{"formula": "a-HfO2/a-Al2O3 stack", "case": "O atom (bonded to 3 Al at 1.77 to 1.83 Å; 2.3 Å from the defect's centre; 3.7 Å into the amorphous Al2O3 from the interface) at an O vacancy (charge 0; 3.1 Å into the amorphous Al2O3 from the interface) in a stack", "xc": "r2SCAN ΔSCF on HSE06 geometries", "remark": "atoms' shifts narrowly missed their lab check; one small model of the interface", "E_B(O 1s, with defect) − E_B(O 1s, same atom without defect) [eV]": 0.00}